Calculations on NbRhSi (Pnma) with DFT (r2SCAN) yield an enthalpy of formation of -0.9 eV atom⁻¹. Calculations on Ca3OSi (Pm-3m, cubic) with DFT (r2SCAN) yield a modulus of rigidity (G) of 56 GPa and a Young's modulus of 131 GPa.